Compound	System	Theory	Remark	Result
Cu(110) (clean surface)	ordered monolayer of the thiol C8H18S (R-SH → RS* + ½ H2, R = octyl)	BEEF-vdW on rev-vdW-DF2 geometries	this kind of calculation missed its lab check; without the metal adatoms that real thiolates bind	surface density that minimises the energy per adsorbed molecule (3.72, 4.46 and 5.58 compared) 3.72 molecules/nm²
Rh(111) (clean surface)	ordered monolayer of the alcohol C4H10O (R-OH → RO* + ½ H2, R = butyl)	BEEF-vdW on rev-vdW-DF2 geometries	this kind of calculation missed its lab check	surface density that minimises the energy per adsorbed molecule (4.02, 4.6 and 5.36 compared) 4.02 molecules/nm²
hydroxylated monoclinic HfO2 (-111) carrying terminal OH at 2.3 nm⁻² and bridging OH at 2.3 nm⁻²	ordered monolayer of the silanetriol C4H12O3Si (O-H* + R-Si(OH)3 → O-Si(OH)2R* + H2O, R = butyl)	rev-vdW-DF2	this kind of calculation missed its lab check; the silanes aren't cross-linked; at one density or more, protons moved, so the layer isn't quite the equation's product; at one density or more, includes a rearrangement of the surface	surface coverage giving the lowest energy per molecule, out of 2.29 and 4.58 2.29 molecules/nm²
uncovered (10-10) surface of hexagonal wurtzite-type ZnO	ordered monolayer of the carboxylic acid C13H10O2 (R-COOH → RCOO* + H*, R = biphenyl-4-yl, H* on a surface anion)	optB88-vdW on rev-vdW-DF2 geometries	this kind of calculation missed its lab check	surface density that minimises the energy per adsorbed molecule (2.39, 2.98 and 3.98 compared) 2.98 molecules/nm²
unfunctionalized TiN(100)	ordered monolayer of the thiol C6H5F9S (R-SH → RS* + ½ H2, R = 1H,1H,2H,2H-perfluorohexyl)	optB88-vdW on rev-vdW-DF2 geometries	this kind of calculation missed its lab check	surface density that minimises the energy per adsorbed molecule (2.8, 3.2 and 3.74 compared) 3.20 molecules/nm²
bare NiAl(110)	ordered monolayer of the thiol C12H23F3S (R-SH → RS* + ½ H2, R = 12,12,12-trifluorododecyl)	rev-vdW-DF2	this kind of calculation missed its lab check	surface density that minimises the energy per adsorbed molecule (2.89, 3.46 and 4.33 compared) 2.89 molecules/nm²
Ta(110) (clean surface)	ordered monolayer of the sulfonic acid C4H10O3S (R-SO3H → RSO3* + ½ H2, R = butyl)	r2SCAN+rVV10 on rev-vdW-DF2 geometries	this kind of calculation missed its lab check	surface density that minimises the energy per adsorbed molecule (3.72, 4.35 and 5.21 compared) 3.72 molecules/nm²
bare (101)-oriented anatase TiO2 substrate	ordered monolayer of the carboxylic acid C7H5F9O2 (R-COOH → RCOO* + H*, R = 1H,1H,2H,2H-perfluorohexyl, H* on a surface anion)	r2SCAN+rVV10 on rev-vdW-DF2 geometries	this kind of calculation missed its lab check	surface density that minimises the energy per adsorbed molecule (2.07, 2.58 and 3.45 compared) 2.58 molecules/nm²
bare Ir(111)	ordered monolayer of the amine C12H27N (R-NH2 → RNH2*, R = dodecyl)	optB88-vdW on rev-vdW-DF2 geometries	this kind of calculation missed its lab check	surface density that minimises the energy per adsorbed molecule (3.93, 4.49 and 5.24 compared) 3.93 molecules/nm²
unfunctionalized RuO2(110)	ordered monolayer of the amine C12H27N (R-NH2 → RNH2*, R = dodecyl)	rev-vdW-DF2	this kind of calculation missed its lab check; r2SCAN+rVV10's magnetism here may be an artefact; at one density or more, not every molecule is bonded to the surface; at one density or more, without spin, though the layer may be magnetic	surface density that minimises the energy per adsorbed molecule (2.55, 3.4 and 5.1 compared) 2.55 molecules/nm²
bare WC(0001), ending in W	ordered monolayer of the thiol C12H26S (R-SH → RS* + ½ H2, R = dodecyl)	optB88-vdW on rev-vdW-DF2 geometries	this kind of calculation missed its lab check	surface density that minimises the energy per adsorbed molecule (3.9, 4.55 and 5.47 compared) 3.90 molecules/nm²
bare tetragonal SrTiO3(001), SrO-ended	ordered monolayer of the thiol C12H26S (R-SH → RS* + H*, R = dodecyl, H* on a surface anion)	BEEF-vdW on rev-vdW-DF2 geometries	this kind of calculation missed its lab check; at one density or more, protons moved, so the layer isn't quite the equation's product	surface coverage giving the lowest energy per molecule, out of 3.3 and 4.95 3.30 molecules/nm²
unfunctionalized RuAl(110)	ordered monolayer of the carboxylic acid C12H25NO2 (R-COOH → RCOO* + ½ H2, R = 11-aminoundecyl)	r2SCAN+rVV10 on rev-vdW-DF2 geometries	this kind of calculation missed its lab check; r2SCAN+rVV10's magnetism here may be an artefact	surface density that minimises the energy per adsorbed molecule (3.19, 3.99 and 5.32 compared) 5.32 molecules/nm²
bare hexagonal La2O3(0001)	ordered monolayer of the carboxylic acid C5H10O2 (R-COOH → RCOO* + H*, R = butyl, H* on a surface anion)	BEEF-vdW on rev-vdW-DF2 geometries	this kind of calculation missed its lab check; at one density or more, includes a rearrangement of the surface	surface density that minimises the energy per adsorbed molecule (2.99, 3.74 and 4.99 compared) 2.99 molecules/nm²
bare CoSi2(111), ending in a Si-Co-Si trilayer	ordered monolayer of the thiol C12H26S (R-SH → RS* + ½ H2, R = dodecyl)	optB88-vdW on rev-vdW-DF2 geometries	this kind of calculation missed its lab check	surface density that minimises the energy per adsorbed molecule (3.28, 4.1 and 5.47 compared) 3.28 molecules/nm²
bare AlN(10-10)	ordered monolayer of the carboxylic acid C12H24O2 (R-COOH → RCOO* + H*, R = undecyl, H* on a surface anion)	optB88-vdW on rev-vdW-DF2 geometries	this kind of calculation missed its lab check	surface density that minimises the energy per adsorbed molecule (2.59, 3.24 and 4.32 compared) 3.24 molecules/nm²
H–Si(110) (one H on each surface Si)	ordered monolayer of the alkene C8H8 (Si-H* + R-CH=CH2 → Si-CH2CH2R*, R = phenyl)	BEEF-vdW on rev-vdW-DF2 geometries	this kind of calculation missed its lab check	surface coverage giving the lowest energy per molecule, out of 3.19 and 4.79 3.19 molecules/nm²
Mo(110) (clean surface)	ordered monolayer of the alcohol C10H5F17O (R-OH → RO* + ½ H2, R = 1H,1H,2H,2H-perfluorodecyl)	BEEF-vdW on rev-vdW-DF2 geometries	this kind of calculation missed its lab check	surface density that minimises the energy per adsorbed molecule (2.38, 2.86 and 3.58 compared) 2.86 molecules/nm²
unfunctionalized ZrN(100)	ordered monolayer of the phosphonic acid C6H7O3P (R-PO(OH)2 → RPO3H* + ½ H2, R = phenyl)	r2SCAN+rVV10 on rev-vdW-DF2 geometries	this kind of calculation missed its lab check	surface density that minimises the energy per adsorbed molecule (3.18, 3.82 and 4.77 compared) 4.77 molecules/nm²
Ag(111) (clean surface)	ordered monolayer of the phosphonic acid C12H24F3O3P (R-PO(OH)2 → RPO3H* + ½ H2, R = 12,12,12-trifluorododecyl)	optB88-vdW on rev-vdW-DF2 geometries	this kind of calculation missed its lab check	surface density that minimises the energy per adsorbed molecule (3.47, 3.97 and 4.63 compared) 3.97 molecules/nm²
Nb(110) (clean surface)	ordered monolayer of the thiol C12H26S (R-SH → RS* + ½ H2, R = dodecyl)	BEEF-vdW on rev-vdW-DF2 geometries	this kind of calculation missed its lab check	surface density that minimises the energy per adsorbed molecule (3.72, 4.34 and 5.21 compared) 3.72 molecules/nm²
bare Au(111)	ordered monolayer of the sulfonic acid C18H38O3S (R-SO3H → RSO3* + ½ H2, R = octadecyl)	rev-vdW-DF2	this kind of calculation missed its lab check; without the herringbone reconstruction	surface density that minimises the energy per adsorbed molecule (3.43, 3.92 and 4.58 compared) 4.58 molecules/nm²
uncovered (110) surface of GeO2 with the rutile structure	ordered monolayer of the thiol C10H5F17S (R-SH → RS* + H*, R = 1H,1H,2H,2H-perfluorodecyl, H* on a surface anion)	optB88-vdW on rev-vdW-DF2 geometries	this kind of calculation missed its lab check; sensitive to the slab's thickness	surface density that minimises the energy per adsorbed molecule (2.24, 2.8 and 3.74 compared) 2.80 molecules/nm²
uncovered (110) surface of SnO2 with the rutile structure	ordered monolayer of the sulfonic acid C12H26O3S (R-SO3H → RSO3* + H*, R = dodecyl, H* on a surface anion)	optB88-vdW on rev-vdW-DF2 geometries	this kind of calculation missed its lab check; sensitive to the slab's thickness; at one density or more, not every molecule is bonded to the surface	surface density that minimises the energy per adsorbed molecule (2.33, 3.11 and 4.66 compared) 2.33 molecules/nm²